Crystal; Space group; System; Theory; Remark; Result
CaCs₂TeS; #46; -; DFT-r2SCAN; -; m_e* 0.34 m_e
MoMgSrBaO₆; #216; at 20 GPa; DFT-PBEsol; without LO-TO splitting; highest Γ-point phonon frequency 908 cm⁻¹
GaAg₂Ti₃; #123; -; DFT-r2SCAN; -; "mean density of states in a window of roughly ±0.2 eV centred on E_F 1.029 states/eV per atom; intraband plasma frequency ω_p (isotropic average) 4.690 eV; Drude plasma frequency for light polarized in the basal plane 5.484 eV; bulk resistivity × MFP, directional mean 8.576 10⁻¹⁶ Ω m²; in-plane ρ_0 × λ (⊥ c) 6.214 10⁻¹⁶ Ω m²; ρλ along the c-axis 35.73 10⁻¹⁶ Ω m²"
Ni₃Co; #139; -; DFT-r2SCAN; without LO-TO splitting; highest Γ-point phonon frequency 280 cm⁻¹